DFT results

## MgPd₈Sb₂ (space group Immm, #71)
RPBE results
remark: +0.81 eV on another face
ΔE_H* − ΔE_S* (RPBE): 0.52 eV